First-principles data

| Formula | Symmetry | Theory | Formation energy [eV per atom] |
|---|---|---|---|
| Ag2ZnPbTe4 (silver zinc lead telluride) | I-42m, tetragonal | SevenNet-l3i5 (machine-learned potential) | -0.19 |
| Ti2LiSb3 (titanium lithium antimonide) | P-4m2, tetragonal | DFT (r2SCAN) | -0.43 |
| iron digermanide (FeGe2) | P42/mnm, tetragonal | RPA@r2SCAN | 0.05 |
| intermetallic AgSnBi | F-43m, cubic | rSCAN | 0.13 |